Calculated properties

Within r2SCAN, YFe2C2 (Fddd) is found to have a mass density of 6.74 g cm⁻³, an energy relative to competing phases of 125 meV per atom and an electronic DOS g(E_F) of 0.61 per eV per atom.
Within r2SCAN, Mg3Co2H12 (P-4m2) is found to have a mass density of 2.66 g cm⁻³, an energy relative to competing phases of -45 meV per atom and a cohesive energy of 2.76 eV per atom.
1T-CrTe2 was studied in r²SCAN+rVV10, where its mass density equals 6.54 g cm⁻³, its cohesive energy equals 3.28 eV per atom and its electronic DOS g(E_F) equals 0.43 per eV per atom.
Within HSE06+D3, NdPd3H4 (Imm2) is found to have a mass density of 9.28 g cm⁻³.
MnRhB (P-62m) was studied in r2SCAN, where its mass density equals 8.39 g cm⁻³, its cohesive energy equals 5.33 eV per atom and its electronic DOS g(E_F) equals 0.307 per eV per atom.
Within r²SCAN+rVV10, Rb2Cr2Te2S (P2/m) is found to have a mass density of 4.55 g cm⁻³, an energy relative to competing phases of 81 meV per atom and a cohesive energy of 3.30 eV per atom.
Within r²SCAN+rVV10, HgB3H2 (Fmmm) is found to have a mass density of 4.98 g cm⁻³, an energy relative to competing phases of 114 meV per atom, a cohesive energy of 4.01 eV per atom and an electronic DOS g(E_F) of 0.14 per eV per atom.
BiCu3O4 (Ibam) was studied in r²SCAN+rVV10, where its mass density equals 7.17 g cm⁻³, its energy relative to competing phases equals 176 meV per atom and its cohesive energy equals 4.05 eV per atom.
Within r2SCAN, HfNbSi2 (P2_1/m) is found to have a mass density of 8.44 g cm⁻³, an energy relative to competing phases of 81 meV per atom, a cohesive energy of 6.25 eV per atom and an electronic DOS g(E_F) of 0.40 per eV per atom.
Within r²SCAN+rVV10, VMoS4F (P-1) is found to have a mass density of 3.87 g cm⁻³, an energy relative to competing phases of 105 meV per atom, a cohesive energy of 4.71 eV per atom and an electronic DOS g(E_F) of 0.08 per eV per atom.
Within r2SCAN, La3Zr5Ta2 (P2/m) is found to have a mass density of 7.95 g cm⁻³, an energy relative to competing phases of 221 meV per atom, a cohesive energy of 5.40 eV per atom and an electronic DOS g(E_F) of 1.21 per eV per atom.
Within r2SCAN, Cu6ZnO8 (Fm-3m) is found to have a mass density of 5.22 g cm⁻³, an energy relative to competing phases of 46 meV per atom, a cohesive energy of 3.97 eV per atom and an electronic DOS g(E_F) of 0.20 per eV per atom.
HoOBr (P4/nmm) was studied in r²SCAN+rVV10, where its mass density equals 7.31 g cm⁻³ and its energy relative to competing phases equals -113 meV per atom.
CoSnF4 (I4/mcm) was studied in r²SCAN+U+rVV10, where its mass density equals 5.09 g cm⁻³ and its energy relative to competing phases equals 143 meV per atom.
YMgIr2BeZn (Cm) was studied in r2SCAN, where its mass density equals 10.02 g cm⁻³, its energy relative to competing phases equals 66 meV per atom, its cohesive energy equals 4.80 eV per atom and its electronic DOS g(E_F) equals 0.46 per eV per atom.
Within r²SCAN+rVV10, NiAlSb (Pmmn) is found to have a mass density of 5.96 g cm⁻³, an energy relative to competing phases of 334 meV per atom, a cohesive energy of 3.93 eV per atom and an electronic DOS g(E_F) of 0.41 per eV per atom.